[r²SCAN] GaAs in F-43m, Au on Ga's site at the Ga core of the 30° Shockley partial, Burgers vector 1/6⟨112⟩, line along ⟨110⟩, glide plane (111), core structure: glide set, with its core atoms paired along the line, one defect per 16.0 Å of line (remark: not checked against measurements): +1/0 charge-state transition energy at the dislocation core, referenced to the bulk valence band edge = 0.29 eV, Fermi level above the bulk VBM at which the defect in the bulk changes between charge states +1 and 0 = 0.02 eV, Fermi level above the bulk VBM at which the defect in the bulk changes between charge states 0 and -1 = 0.27 eV, Fermi level above the bulk VBM at which the defect in the bulk changes between charge states -1 and -2 = 0.57 eV
[r²SCAN] Si (silicon) in Fd-3m, gallium interstitial at the 90° Shockley partial, Burgers vector 1/6⟨112⟩, line along ⟨110⟩, glide plane (111), core structure: glide set, with the single-period reconstruction, one defect per 15.4 Å of line (remark: not checked against measurements): +1/0 charge-state transition energy at the dislocation core, referenced to the bulk valence band edge = 0.27 eV, 0/-1 charge-state transition energy at the dislocation core, referenced to the bulk valence band edge = 0.51 eV
[r²SCAN] SiC (silicon carbide) in P6_3mc, Li interstitial at the Si-core 90° basal Shockley partial dislocation, 4H polytype, Burgers vector 1/3⟨1-100⟩, line along ⟨11-20⟩, glide plane (0001), core structure: glide set, with the single-period reconstruction, one defect per 12.3 Å of line (remark: not checked against measurements): +1/0 charge-state transition energy at the dislocation core, referenced to the bulk valence band edge = 1.99 eV
[r²SCAN] BAs (boron arsenide) in F-43m, O_As substitutional defect at a 30° Shockley partial with As core, Burgers vector 1/6⟨112⟩, line along ⟨110⟩, glide plane (111), core structure: glide set, with its core atoms paired along the line, one defect per 13.5 Å of line (remark: not checked against measurements): Fermi level above the bulk VBM at which the defect in the bulk changes between charge states +1 and 0 = 0.07 eV, Fermi level above the bulk VBM at which the defect in the bulk changes between charge states 0 and -1 = 0.67 eV
[r²SCAN] GaP (gallium phosphide) in F-43m, Mg_Ga at the Ga core of the Lomer edge dislocation, Burgers vector 1/2⟨110⟩, line along ⟨110⟩, glide plane (001), core structure: 5/7 ring, one defect per 15.4 Å of line (remark: not checked against measurements; includes the potential of a charged line, which depends on the cell; the crystal between the cell's cores is strongly sheared): +1/-1 charge-state transition energy at the dislocation core, referenced to the bulk valence band edge = 0.42 eV
[HSE06 on r²SCAN geometries] GaSb in F-43m, Mg on Ga's site at the Ga core of the 90° Shockley partial, Burgers vector 1/6⟨112⟩, line along ⟨110⟩, glide plane (111), core structure: glide set, with the double-period reconstruction, one defect per 17.3 Å of line (remark: not checked against measurements; includes the potential of a charged line, which depends on the cell; an electronic state is unsure): +1/-1 charge-state transition energy at the dislocation core, referenced to the bulk valence band edge = 0.30 eV